Crystal; Space group; System; Functional; Remark; Highest phonon wavenumber at q = 0 (without LO–TO splitting) [cm-1]
hexagonal NbZrN2; P-6m2; ε_biax = +3% in the (0001) plane, all other strains zero; PBE; without LO-TO splitting; 584